DFT results

Calculations on the gas-phase reaction SnH3Cl → SnH2Cl + H with a collision-limit estimate on CCSD(T)//PBE0-D3(BJ) (remark: not checked against measurements) yield a log10(k∞,max/s⁻¹) at 200 °C of -17.5, a log10(k∞,max/s⁻¹) at 300 °C of -11.5 and a log10(k∞,max/s⁻¹) at 400 °C of -7.2. With a collision-limit estimate on ωB97M(2)//PBE0-D3(BJ), we obtain for the gas-phase reaction Co(MeCp)(C4H6) → Co(MeCp) + butadiene (C4H6: butadiene) (remark: not checked against measurements; far from the other functionals) a log10(k∞,max/s⁻¹) at 200 °C of -26.3, a log10(k∞,max/s⁻¹) at 300 °C of -18.1 and a log10(k∞,max/s⁻¹) at 400 °C of -12.3. Calculations on the gas-phase reaction La(OMe)3 → La(OMe)2 + OMe with a collision-limit estimate on CCSD(T)//PBE0-D3(BJ) (remark: not checked against measurements) yield a log10(k∞,max/s⁻¹) at 200 °C of -31.5, a log10(k∞,max/s⁻¹) at 300 °C of -22.9 and a log10(k∞,max/s⁻¹) at 400 °C of -16.8. Calculations on the gas-phase reaction Ca(C5Me5)2 → Ca(C5Me5) + C5Me5 with a collision-limit estimate on ωB97M-V//PBE0-D3(BJ) (remark: not checked against measurements) yield a log10(k∞,max/s⁻¹) at 200 °C of -18.4, a log10(k∞,max/s⁻¹) at 300 °C of -11.5 and a log10(k∞,max/s⁻¹) at 400 °C of -6.6. Calculations on the gas-phase reaction Ca(dmap)2 → Ca(dmap) + dmap (dmap: 1-dimethylamino-2-propoxo) with a collision-limit estimate on PBE0-D3(BJ) (remark: not checked against measurements) yield a log10(k∞,max/s⁻¹) at 200 °C of -27.3, a log10(k∞,max/s⁻¹) at 300 °C of -18.9 and a log10(k∞,max/s⁻¹) at 400 °C of -13.0. With a collision-limit estimate on PBE0-D3(BJ), we obtain for the gas-phase reaction Si(NMe2)3(OPh) → Si(NMe2)3 + OPh (remark: not checked against measurements) a log10(k∞,max/s⁻¹) at 200 °C of -25.3, a log10(k∞,max/s⁻¹) at 300 °C of -17.2 and a log10(k∞,max/s⁻¹) at 400 °C of -11.5. With a collision-limit estimate on ωB97M(2)//PBE0-D3(BJ), we obtain for the gas-phase reaction HfCl3(acac) → HfCl3 + acac (acac: acetylacetonato) (remark: not checked against measurements) a log10(k∞,max/s⁻¹) at 200 °C of -38.8, a log10(k∞,max/s⁻¹) at 300 °C of -28.5 and a log10(k∞,max/s⁻¹) at 400 °C of -21.3. Calculations on the gas-phase reaction CHBr3 → CHBr2 + Br with a collision-limit estimate on ωB97M(2)//PBE0-D3(BJ) (remark: not checked against measurements) yield a log10(k∞,max/s⁻¹) at 200 °C of -10.4, a log10(k∞,max/s⁻¹) at 300 °C of -5.5 and a log10(k∞,max/s⁻¹) at 400 °C of -2.1.